formula & space group & case & method & remark & result \\
\hline
MnAg2SnTe4 & I-42m & - & DFT-PBEsol & - & density of states within about 0.2 eV of the Fermi energy 0.291 states/eV per atom; spin polarization near the Fermi level 4.65 %; maximum local spin moment 4.027 μB \\
Sc$_2$InY$_2$N$_5$ & C2/m & - & DFT-HSE06 & - & average volume per atom 12.9 Å3/atom \\
Ir2Ni & P-3m1 & -1% uniaxial strain along [11-20] & HISS & - & density of states within about 0.2 eV of the Fermi energy 0.428 states/eV per atom; spin polarization near the Fermi level 11.77 %; maximum local spin moment 1.372 μB; ΔE vs. the undeformed cell 2.282 meV atom⁻¹; applied uniaxial stress (σ > 0 for tension) -5.667 GPa \\
BaAgAl6 & P4/mmm & - & PET-OMat-S (machine-learned potential) & - & bulk modulus K 56 GPa \\
MnMo$_2$Al$_3$ & Cmmm & - & DFT-PBEsol & not the ground state & longitudinal sound velocity v$_l$ (polycrystalline) 6.397 km s⁻¹; transverse acoustic velocity v$_T$ in polycrystalline form 3.348 km s⁻¹; Debye temperature from elastic wave velocities 460.3 K \\
KAuH$_2$ & R$\bar{3}$m & - & DFT (LDA) & doubtful: it relaxed to a cell whose proportions differ from the given one's by over 8% & conduction-band effective mass 0.35 m_0 \\
Zn$_4$HgSeTe$_4$ & I$\bar{4}$ & - & DFT-r2SCAN & - & enthalpy of formation -0.53 eV atom⁻¹ \\
ScAu$_4$Zn$_3$ & P4/mmm & - & PET-OMAD-S (machine-learned potential) & - & lowest optical phonon frequency at Γ (imaginary shown as negative) 28.68 1/cm \\
TiVPd$_8$ & P4/m & - & MACE-MPA-0 (machine-learned potential) & - & enthalpy of formation -0.36 eV atom⁻¹ \\
1T-TiTe$_2$ & - & - & SCAN+rVV10 & - & density of states within about 0.2 eV of the Fermi energy 0.432 states/eV per atom; average v$_F$ 4.093 10⁵ m/s \\
CaAg$_4$P$_2$ & Cmmm & - & DFT-PBEsol & - & average volume per atom 17.7 Å3/atom \\
chalcopyrite CuAlS2 & I-42d & - & DFT (LDA) & - & highest phonon frequency at q = 0 for the cell used in the calculation 445.2 1/cm \\
PtAg & Fddd & - & DFT (LDA) & - & density of states within about 0.4 eV of the Fermi energy 0.871 states/eV per atom \\
MoNb$_2$Si$_2$ & P4/mbm & - & DFT-r2SCAN & - & enthalpy of formation -0.60 eV atom⁻¹ \\
AlB2N3 & P3m1 & at 5 GPa & MN12-SX & - & calculated E$_g$ (direct) 5.920 eV \\
MgCd$_5$S$_6$ & Cm & (010) in-plane biaxial strain of -3.6% & DFT-r2SCAN & - & unit cell dimension a 6.895 Å; cell parameter along the b axis 12.87 Å; c 6.895 Å; D$_{calc}$ 4.482 g/cm3; mean nearest-neighbour distance 2.477 Å; distance from cadmium to the closest atom in its first coordination shell 2.512 Å \\